InSc₃O₆ in Cm was studied in DFT (PBEsol), where its mean distance from the Sc site to its first shell of neighbours equals 2.089 Å.
Sc2O3 in C2/m was studied in DFT (PBE), where its mean distance from the Sc site to its first shell of neighbours equals 2.089 Å.